[DFT-PBE] SnZn2GeO6 (#146): lattice constant a = 5.223 Å, lattice constant c = 13.77 Å, density = 6.403 g/cm³, mean distance to the nearest neighbour = 1.968 Å
[DFT-PBE] PdNb2S6, sheet, +3.6% biaxial strain in its plane: mean distance to the nearest neighbour = 2.437 Å, height between the outermost atoms = 3.529 Å, shortest distance from Nb to its first shell of neighbours = 2.513 Å, longest distance from Nb to its first shell of neighbours = 2.653 Å
[DFT-PBEsol] TiSi2C3 (#156): lattice constant a = 2.813 Å, lattice constant c = 9.351 Å, density = 3.631 g/cm³, mean distance to the nearest neighbour = 1.844 Å
[DFT (LDA)] Pb2SbTaO6 (#38): electron effective mass = 0.55 m_e
[Stillinger-Weber (force field)] Zn4S3Se (P3m1): shear modulus (Hill average) = 28.46 GPa, Young's modulus (Hill average) = 76.71 GPa, elastic constant C11 = 120.3 GPa, elastic constant C12 = 64.08 GPa, elastic constant C13 = 63.23 GPa, elastic constant C33 = 133.9 GPa
[PBE+D3(BJ)] Sn3S5Se (#156), uniaxial strain ∥ [11-20]: -1%: lattice constant a = 3.693 Å, lattice constant c = 17.57 Å, density = 4.794 g/cm³, mean distance to the nearest neighbour = 2.594 Å, shortest distance from Se to its first shell of neighbours = 2.681 Å, longest distance from Se to its first shell of neighbours = 2.690 Å
[DFT-PBE] tungsten(VI) oxide (#221), uniaxial strain ∥ [110]: -2%: lowest optical phonon at the zone centre (negative if imaginary) = -313.2 cm⁻¹
[PBE+D3(BJ)] ordered AlP0.8As0.2 (#82), uniaxial strain ∥ [001]: +1.2%: energy relative to the unstrained cell = 0.769 meV/atom, uniaxial stress, positive in tension = 1.015 GPa
[DFT-PBEsol] Li8VO6 (R-3), +0.75% biaxial strain in the (0001) plane: largest spin moment on one atom = 0.803 μB, energy relative to the unstrained cell = 0.641 meV/atom, mean in-plane stress, positive in tension = 1.670 GPa
[DFT-PBE] TaV3O8 (Pmmm), on the lattice of TaNb3O8: density of states within about 0.4 eV of the Fermi level = 0.524 states/eV per atom, spin polarisation near the Fermi level = 90.93 %, largest spin moment on one atom = 1.604 μB
[DFT-PBEsol] ZrRbBr3 (#194) (remark: without LO-TO splitting): highest zone-center phonon = 223 cm-1
[rigid-ion Morse (force field)] ordered Mg0.125Zn0.875O (#6), -0.8% biaxial strain parallel to (010): volume = 12 Å³/atom
[DFT (LDA)] titanium nitride, keeping the HfN lattice: bulk modulus = 119 GPa [lab value: unstrained TiN (rock-salt, Fm-3m): bulk modulus = 318 GPa]
[DFT (LDA)] γ-triphosphorus pentanitride, ε_biax = -3.6% in the (001) plane, all other strains zero (remark: without LO-TO splitting): highest zone-center phonon = 1214 cm-1
[DFT-PBE] Mo3HfN4 (#164): density of states within about 0.2 eV of the Fermi level = 0.379 states/eV per atom
[HSE06@PBE] lead(II) oxide, freestanding sheet, +3% in-plane uniaxial strain perpendicular to the shortest lattice vector: calculated band gap = 3.6 eV